Computed values

formula; method; remark; result
cubic CdF2(111)/wurtz-kesterite Ag2ZnSiS4(010) junction; r2SCAN+rVV10 with HSE06 band edges; -; "VBO (CdF2 relative to Ag2ZnSiS4) -2.98 eV; CBO (CdF2 relative to Ag2ZnSiS4) -0.740 eV"
hexagonal MoC(10-10) contact on InSe(0001) (P-6m2); r2SCAN+rVV10 with HSE06 band edges; this method failed a lab check: a barrier's change between two metals on one substrate; "n-SBH 0.508 eV; p-SBH 0.593 eV"